DFT results

formula & symmetry & system & method & remark & result \\
\hline
In at the (10-12)[1-210] symmetric tilt grain boundary in hcp Ru & - & substituting for Ru 3.4 Å from the boundary plane, one solute atom per 0.69 nm² & DFT (r2SCAN) & this method missed its lab check & dopant or impurity segregation energy, bulk Ru substitutional site as zero (negative if trapped) -0.26 eV \\
bare TiN(100) & - & surface Ti atom (bonded to 5 N, and to N of the adsorbate; 0.1 Å below the adsorbate-free surface's top heavy atom; one of 2 alike) beside the adsorbed product of the step Hf(NEtMe)4 → Hf(NEtMe)3* + NEtMe*, coverage 0.86 per nm² & r²SCAN on r²SCAN+rVV10 geometries & the product may have lower forms & ground-state Bader charge of Ti 1.77 e; Bader charge on core-ionised Ti, counting the hole's positive charge 1.39 e; max–min spread in initial-state Ti 2p3/2 chemical shifts among like atoms 0.07 eV \\
surface reaction Al(C2H5)3Cl* + RuCl3* ⟶ Al(C2H5)2Cl* + Ru(C2H5)Cl3* on the Al-terminated RuAl(100) slab & - & - & optB88-vdW//rev-vdW-DF2 & the same calculation in rev-vdW-DF2 missed its lab check; a pose with a barely broken bond is lower; a bond is so stretched that an adsorbate may be little more than its pieces; close to its periodic image, so may depend on the cell's size; the barrier may be far too high, as the path may not begin at the reactant's lowest pose; only an estimate, as no saddle converged & activation energy relative to the separately adsorbed reactants 1.08 eV \\
CuSiZr & Pnma & structure optimized with r2SCAN, axes chosen so that c > a > b & LAK & - & ballistic conductance per unit area across the (001) plane 0.319 ×10¹⁵ S/m²; ballistic conductance per unit area across the (100) plane 0.468 ×10¹⁵ S/m²; ballistic conductance per unit area across the (010) plane 0.343 ×10¹⁵ S/m²; ballistic conductance per unit area across the (110) plane 0.368 ×10¹⁵ S/m²; ballistic conductance per unit area across the (101) plane 0.428 ×10¹⁵ S/m²; ballistic conductance per unit area across the (011) plane 0.344 ×10¹⁵ S/m² \\
a-InGaZnO (In:Ga:Zn = 1:1:4) & - & O atom (neighbours Zn at 1.95 Å (which has 4 O), Zn at 1.96 Å (5 O), In at 2.13 Å (5 O); 2.34 Å from the defect) at interstitial H (charge -1; as H on metal; nearest metals Zn at 1.7 Å, Zn at 1.8 Å, Zn at 2.2 Å, Zn at 2.7 Å and Zn at 2.9 Å) & r²SCAN ΔSCF & not checked against measurements; a learned potential made the glass; usually not the lowest form at this charge; without the cell's charged background, about 0.2 eV higher per unit of positive charge & ΔBE(O 1s) relative to the O mean in the defect-free film -0.94 eV \\
interstitial oxygen near the interface of SiO$_2$ on Si$_3$N$_4$ & - & amorphous SiO$_2$ layer, 1.9 Å away from interface 1, bonded to 2 silicon atom(s) when the charge is +2 and 2 when it is -2 & HISS & one site in one model; includes a wider rearrangement of the stack; the defect moves or rebonds away from this site; not converged with the cell's size; the same calculation in HSE06 missed its lab check & (+2/+1) charge transition level above the a-Si$_3$N$_4$ VBM 0.60 eV; (+1/0) charge transition level above the a-Si$_3$N$_4$ VBM 1.33 eV \\
wet-chemical oxidation by aqueous HO$_2$⁻ of the Si-H bond in Si(OH)$_2$F-H & - & stepwise oxidative pathway, 1 M etchant, 3 added explicit waters & ωB97M-V/SMD//B3LYP-D4 & this method missed its lab check; probably too high, as this functional overestimates saddles with a long O-O bond & contribution of the gas-phase electronic energy to Δ‡G at T = 25 °C 52.0 kJ mol⁻¹; implicit-solvent correction to the activation free energy at 25 °C 31.9 kJ mol⁻¹; contribution of the zero-point energy change to the free energy of activation at 25 °C -10.8 kJ mol⁻¹; thermal enthalpy term in the activation free energy at 25 °C 0.9 kJ mol⁻¹; entropic barrier −TΔS‡ at 25 °C -3.8 kJ mol⁻¹ \\
a regular Si-Si bond with added H near the interface of Si4O5N2 on Si(001) & - & 1.0 Å into the Si from interface 1 & hybrid DFT (HSE06) & one site in one model; the passivant doesn't stay bonded at the defect; not checked against measurements & hydrogen binding energy referenced to the free atom for a Fermi level at the silicon valence band edge (positive when bound) 2.52 eV; binding energy referenced to a single H atom in vacuum (Fermi level midway between the Si VBM and CBM, positive for exothermic binding) 1.96 eV \\
otherwise unpassivated GaN(10$\bar{1}$0) surface & - & reaction In(CH3)2* → InCH3* + CH3* (decomposition of an adsorbed fragment; the group's CH3 moves to a surface Ga atom that is three or more bonds from its site, and its In atom bonds to a surface N atom that is two bonds from its site) at two bonded surface atoms (Ga-H and N-In(CH3)2), surface supercell of 1.32 nm² & transition-state theory on ωB97M-V//r²SCAN+rVV10 & r2SCAN+rVV10 missed its lab check on barriers; the surface rearranged as it relaxed & log10 of the rate constant in s⁻¹ at 700 °C 11.4; log10 of the rate constant in s⁻¹ at 900 °C 11.6; log10 of the rate constant in s⁻¹ at 1100 °C 11.7 \\
an adlayer of MoCp on Si-terminated Mo3Si(110) & - & 1.35 nm² cell & rev-vdW-DF2 & not checked against measurements & adlayer formation energy per adsorbate at 0.7/nm², with bulk Mo, gaseous CH$_4$ and gaseous H$_2$ as reference states 4.22 eV; adlayer formation energy per adsorbate at 1.5/nm², with bulk Mo, gaseous CH$_4$ and gaseous H$_2$ as reference states 4.27 eV; adlayer formation energy per adsorbate at 2.2/nm², with bulk Mo, gaseous CH$_4$ and gaseous H$_2$ as reference states 4.33 eV; adlayer formation energy per adsorbate at 3.0/nm², with bulk Mo, gaseous CH$_4$ and gaseous H$_2$ as reference states 4.74 eV; adlayer formation energy per adsorbate at 4.4/nm², with bulk Mo, gaseous CH$_4$ and gaseous H$_2$ as reference states 5.24 eV \\
AgO (silver(II) oxide) & P4$_2$/mmc & r²SCAN geometry & PBEsol + Boltzmann transport with a constant mean free path & the same calculation in r2SCAN missed its lab check & single-band carrier concentration at 295 K from the absolute value of the mean R$_H$ 6.96 ×10²² cm⁻³; Hall mobility at 295 K normalized to a 1 nm mean free path 0.521 cm2/V·s \\
amorphous SiO$_2$ with 4.1 OH per 100 Å² of surface & - & reaction CHO2* + H2O → HCOOH + OH* at a full inhibitor layer of HCOOH (bound by HCOOH + OH* → CHO2* + H2O; 4.1 per nm²), supercell area of 1.45 nm² & rev-vdW-DF2//r²SCAN+rVV10 & r2SCAN+rVV10 missed its lab check on layers' densities and losses; one patch of a glass that a learned potential made; the reference surface relaxed to a lower form; the slab has a lower form & barrier height measured from the adsorbed state 0.33 eV; transition-state energy relative to the separated reactants -0.18 eV; ΔE$_{rxn}$ (separated reactants → adsorbed products) -0.74 eV; ΔE$_{rxn}$ (separated reactants → separated products) -0.30 eV; ΔE$_{des}$ (gaseous product) 0.44 eV \\
gaseous Mo(EtCp)H2 & - & name: (ethylcyclopentadienyl)dihydridomolybdenum & r²SCAN-D4//ωB97X-D3(BJ) & not checked against measurements; a ground state's spin is unsure & EA_adiab 1.07 eV; VDE (anion) 1.24 eV \\
O vacancy near the interface of the (001) face of monoclinic ZrO$_2$ on amorphous SiO$_2$ & - & site bonded to 3 Zr atoms, 5.9 Å on the monoclinic ZrO$_2$ side of interface 1 & hybrid DFT (HSE06) & one site in one model & spin-only total magnetic moment of the supercell, charge state 0 0.00 μB; R$_{min}$(Zr-Zr) across the vacancy (charge 0) 3.31 Å \\
Cu in place of one Al atom 2.4 Å below the Al(111) surface & - & - & BEEF-vdW on rescaled rev-vdW-DF2 geometries & the same calculation in rev-vdW-DF2 missed its lab check on pure metals & Cu_Al defect formation energy with chemical potentials from solid Cu and solid Al -0.09 eV; seg. energy (ref. like site at depth 4.7 Å, negative favors this site) 0.00 eV \\
single gas-phase pair of neutral Mg and Au atoms & - & positive sign corresponds to δ+ on Au, lowest electronic state obtained & scalar-relativistic r²SCAN & - & net electric dipole at a pair distance of 0.25 Å -3.01 D; net electric dipole at a pair distance of 0.3 Å -4.25 D; net electric dipole at a pair distance of 0.35 Å -2.41 D; net electric dipole at a pair distance of 0.4 Å 0.81 D; net electric dipole at a pair distance of 0.45 Å -0.69 D; net electric dipole at a pair distance of 0.5 Å 0.38 D \\
alpha-gallium oxide & R$\bar{3}$c & Sn on the Ga site, q = +1 & DFT-PBEsol & - & on-site force constant of Sn along the softest direction 24.5 eV/Å²; middle eigenvalue of the on-site force-constant matrix of Sn 29.6 eV/Å²; on-site IFC of Sn (stiffest axis) 29.6 eV/Å² \\
single gas-phase pair of neutral H and Cs atoms & - & lowest state found, impact parameter b = 0, vs. E$_{cm}$ & scalar-relativistic LDA & not checked against measurements & r$_{min}$(E = 1000 eV) 0.2138 Å; r$_{min}$(E = 3000 eV) 0.1138 Å \\
gaseous Mo(EtCp)H2⁻ & - & quintet, anion of: (ethylcyclopentadienyl)dihydridomolybdenum & ωB97M-V//ωB97X-D3(BJ) & a ground state's spin is unsure & electronic energy of the S = 1 state relative to the S = 2 state 0.11 eV \\
single adatom of Cu on the Mo(110) substrate capped with one pseudomorphic Ru layer & - & - & r²SCAN+rVV10 & the added element's arrangement is assumed & nearest-neighbour distance to Ru at the saddle point for the most facile hop 2.43 Å; transition-state height above the clean surface's topmost atom, for the lowest-barrier hop 1.90 Å; Bader charge at the transition state of the lowest-barrier hop -0.01 e; magnitude of the adatom's Hirshfeld spin moment at the transition state of the lowest-barrier hop 0.00 μB \\
Al(hfac)(CH3) adsorbed on Al-terminated θ-CuAl2(001) & - & hfac: hexafluoroacetylacetonate & rev-vdW-DF2 & this method missed its lab check & formation energy relative to Al(s), CH$_4$(g), H$_2$O(g), HF(g) and H$_2$(g) 6.22 eV \\
a-InGaZnO (In:Ga:Zn = 2:1:1) & - & In atom (bonded to 6 O; 2.71 Å from the defect) at interstitial H (charge +1; as a hydroxyl; nearest metals Zn at 2.3 Å, In at 2.6 Å, In at 2.7 Å, In at 2.9 Å and In at 2.9 Å) & LAK on r²SCAN geometries & such values missed their lab check, which had only other elements; a learned potential made the glass & ¹¹⁵In quadrupolar coupling constant C_Q 126 MHz \\
bare W(110) slab & - & reaction Al(iBu)3 → C12H26Al* + H* (by C-H scission; Al(iBu)3 = triisobutylaluminium), supercell area of 1.48 nm² & r²SCAN+rVV10 & not checked against measurements & ΔE$_r$ for forming the adsorbed products from the non-interacting reactants, with the surface annealed -4.13 eV \\
Cu$_2$O(100) with 5.6 bridging OH per 100 Å² (model for the native oxide on copper) & - & reaction Ru(tmm)(CO)3 → Ru(tmm)(CO)2* + CO (Ru(tmm)(CO)3 = tricarbonyl(trimethylenemethane)ruthenium), A = 1.43 nm², P = 10 Pa & transition-state theory on HSE06-D3(BJ)//r²SCAN+rVV10 & r2SCAN+rVV10 missed its lab check on sticking probabilities; the saddle may be that of another motion & log10(r$_{net}$ / s⁻¹) per site at 150 °C, competing reactions neglected -14.2; log10(r$_{net}$ / s⁻¹) per site at 250 °C, competing reactions neglected -11.7; log10(r$_{net}$ / s⁻¹) per site at 350 °C, competing reactions neglected -10.0; log10(r$_{net}$ / s⁻¹) per site at 450 °C, competing reactions neglected -8.8 \\